Computed values

crystal & system & theory & remark & mean length of its Si-O bonds to the surface (before the kick) [Å] & Si-F bond length within the group (before the kick) [Å] & total Bader charge of the group (before the kick) [e] & Bader charge of the kicked Si (before the kick) [e] & mean Bader charge of the O bonded to it (before the kick) [e] \\
\hline
rearranged form of amorphous SiO2 with F & recoil ejection of SiF from the surface, kick along the outward normal to the group SiF as a whole, which has 3 Si-O bonds to the surface and whose Si lies 1.22 Å below the highest atom, 1.45 nm² cell at 0 K & r2SCAN meta-GGA & a learned potential made the glass & 1.61 & 1.57 & 2.42 & 3.25 & -1.61 \\